DFT results

When Si substituting for Al (site 3 of 3) in Sc6InAl5 (C2/m) (1 in 10) is calculated with HSE06 hybrid DFT, the mean density of states in a window of roughly ±0.4 eV centred on E_F is 0.433 states/eV per atom. When Sn_Al in Nb2AlC MAX phase (P63/mmc, no. 194) (site fraction 1/8) is calculated with HSE06 hybrid DFT, the mean density of states in a window of roughly ±0.4 eV centred on E_F is 0.295 states/eV per atom. When Ca4MgAg (P4/mmm, no. 123) is calculated with r²SCAN+rVV10, the mean density of states in a window of roughly ±0.4 eV centred on E_F is 0.842 states/eV per atom. We ran HSE06 hybrid DFT on Ni_Co[0] in Ti2CoNi2Si4 (P3m1, no. 156) (36-site supercell) and found that its mean density of states in a window of roughly ±0.4 eV centred on E_F is 0.189 states/eV per atom. We ran WC on P_S (next to 2 Cu and 2 Fe) in CuFe2S3 (Pnma, no. 62) (site fraction 1/12) (remark: doubtful: the run may have ended in a false, metastable or unconverged electronic or spin state) and found that its mean density of states in a window of roughly ±0.4 eV centred on E_F is 0.702 states/eV per atom. We ran MS-PBEl on W substituting for V (next to 3 Ge and 7 Si) in V2Mo2Ge3Si5 (Amm2) (1 in 6) and found that its mean density of states in a window of roughly ±0.4 eV centred on E_F is 0.328 states/eV per atom. We ran r²SCAN+SOC on V_Sn[0] in Sc10Sn3Sb3 (P-62m, no. 189) (32-site supercell) and found that its mean density of states in a window of roughly ±0.4 eV centred on E_F is 0.873 states/eV per atom. When Co_Rh in RhZn2Ga (P4/mmm, no. 123) (site fraction 1/8) is calculated with r²SCAN+SOC, the mean density of states in a window of roughly ±0.4 eV centred on E_F is 0.400 states/eV per atom. We ran DFT (PBEsol) on Ag_i[0] in Ag14GaSn (Amm2, no. 38) (32-site supercell) and found that its mean density of states in a window of roughly ±0.4 eV centred on E_F is 0.253 states/eV per atom. When ordered Hf0.375Zr0.5Ti0.125N (Cm, no. 8) is calculated with DFT-LDA, the mean density of states in a window of roughly ±0.4 eV centred on E_F is 0.335 states/eV per atom. We ran N12 on Fe_Al in Pt3Al (I4/mcm, no. 140) (site fraction 1/8) and found that its mean density of states in a window of roughly ±0.4 eV centred on E_F is 0.614 states/eV per atom, its spin polarisation near the Fermi level is -4.79 % and its maximum spin magnetic moment on a single atom is 3.192 μ_B. We ran HSE06 hybrid DFT on Al_Ca[0] in Ca2Rh3Al (R-3m, no. 166) (24-site supercell) and found that its mean density of states in a window of roughly ±0.4 eV centred on E_F is 0.408 states/eV per atom. We ran DFT (PBEsol) on V_Cu[0] in AuAgCuIn3 (C2/m, no. 12) (36-site supercell) and found that its mean density of states in a window of roughly ±0.4 eV centred on E_F is 0.345 states/eV per atom. When Al_i[0] in Sr2Zn7Al (P-4m2, no. 115) (30-site supercell) is calculated with HISS, the mean density of states in a window of roughly ±0.4 eV centred on E_F is 0.348 states/eV per atom. We ran DFT (PBEsol) on Pt_Ni in IrNi2Sb6 (P-31m, no. 162) (site fraction 1/6) and found that its mean density of states in a window of roughly ±0.4 eV centred on E_F is 0.335 states/eV per atom. We ran r²SCAN+rVV10 on Ge substituting for Nb in L12 NbRu3 (Pm-3m) (12.5% Ge) and found that its mean density of states in a window of roughly ±0.4 eV centred on E_F is 1.039 states/eV per atom. We ran r2SCAN meta-GGA on YTaAl (P4/nmm) and found that its mean density of states in a window of roughly ±0.4 eV centred on E_F is 0.768 states/eV per atom. We ran vdW-DF-cx on V_Hf[0] (site 2 of 2) in Hf3Rh2CuGaAl2 (Cm, no. 8) (27-site supercell) and found that its mean density of states in a window of roughly ±0.4 eV centred on E_F is 0.491 states/eV per atom. When In_Sn in PdSnF6 (R-3, no. 148) (site fraction 1/4) is calculated with DFT (PBEsol), the mean density of states in a window of roughly ±0.4 eV centred on E_F is 0.511 states/eV per atom. We ran PBEsol+SOC on CeP2 (P21/c, no. 14) and found that its mean density of states in a window of roughly ±0.4 eV centred on E_F is 2.061 states/eV per atom, its maximum spin magnetic moment on a single atom is 0.209 μ_B and its maximum absolute site-resolved orbital moment m_orb is 0.157 μ_B. We ran BEEF-vdW on Hf substituting for Y in YSc2 (P-3m1) (1 in 9) and found that its mean density of states in a window of roughly ±0.4 eV centred on E_F is 1.766 states/eV per atom. We ran r²SCAN+rVV10 on Cd substituting for Au in Rh3AuZn4 (Pmmm) (1 in 4) and found that its mean density of states in a window of roughly ±0.4 eV centred on E_F is 0.292 states/eV per atom. When Ca4Cd3AuZn8 (Cm, no. 8) is calculated with AM05, the mean density of states in a window of roughly ±0.4 eV centred on E_F is 0.513 states/eV per atom. When V_Rh[0] in a sheet of Nb2RhS6 (45-site supercell) is calculated with mBEEF, the mean density of states in a window of roughly ±0.4 eV centred on E_F is 0.351 states/eV per atom. We ran r²SCAN+SOC on N_i[0] in AgZn5Ga4 (R-3m, no. 166) (40-site supercell) and found that its mean density of states in a window of roughly ±0.4 eV centred on E_F is 0.275 states/eV per atom. We ran DFT (PBEsol) on N_i[0] in NaTi2O4 (Fd-3m, no. 227) (28-site supercell) and found that its mean density of states in a window of roughly ±0.4 eV centred on E_F is 0.320 states/eV per atom. When Ti8Fe3CoIn4 (P1, no. 1) is calculated with HSE03, the mean density of states in a window of roughly ±0.4 eV centred on E_F is 0.600 states/eV per atom. When Ir_i[0] in face-centered cubic Ir (27-site supercell) is calculated with BLYP, the mean density of states in a window of roughly ±0.4 eV centred on E_F is 0.960 states/eV per atom. When Fe substituting for Ru (site 1 of 2) in Ru4RhAl5 (P4/mmm) (1 in 16) is calculated with r2SCAN meta-GGA, the mean density of states in a window of roughly ±0.4 eV centred on E_F is 0.545 states/eV per atom, the spin polarisation near the Fermi level is -6.04 %, the total spin moment per cell is 3.495 μ_B and the maximum spin magnetic moment on a single atom is 2.902 μ_B. We ran HSE03 on S_Se (3-fold site) in Sb3Se4 (R-3m, no. 166) (site fraction 1/16) and found that its mean density of states in a window of roughly ±0.4 eV centred on E_F is 0.363 states/eV per atom. We ran rVV10 on P_Ti[0] in Ti4P3 (I-43d, no. 220) (28-site supercell) and found that its mean density of states in a window of roughly ±0.4 eV centred on E_F is 0.654 states/eV per atom. We ran DFT (PBEsol) on Sc_Ca in CaIrFeGe2 (I-4m2, no. 119) (site fraction 1/5) (remark: doubtful) and found that its mean density of states in a window of roughly ±0.4 eV centred on E_F is 0.711 states/eV per atom, its spin polarisation near the Fermi level is -11.62 %, its total spin moment per cell is 0.487 μ_B and its maximum spin magnetic moment on a single atom is 1.716 μ_B.